Compound	Symmetry	Functional	Average interband contribution to Im(ε) in the 800–2500 nm range
Al₄NdNi	Cmcm, no. 63	r²SCAN	38
BaGaRhZn₂	P4/mmm, no. 123	r²SCAN	7.0
SeTe₂	P3̄m1, no. 164	r2SCAN+rVV10	185
CoNbPd	Cmcm, no. 63	r²SCAN	32
CuSi₄Ti₄	C2/m, no. 12	r²SCAN	37
Al₃Ca₂Ge₂MgPt	Amm2, no. 38	r²SCAN	13
AlN₃Y₄	P6₃/mmc, no. 194	r²SCAN	15
AsCoTa₄	P4/mcc, no. 124	r²SCAN	40